Simulation summary

Task: estimate the r²SCAN+rVV10 result for a Co adatom on Ag(100) (remark: this method missed its lab check on metal adatoms).
Answer: atomic adsorption energy with respect to the isolated atom (negative means binding) -2.898 eV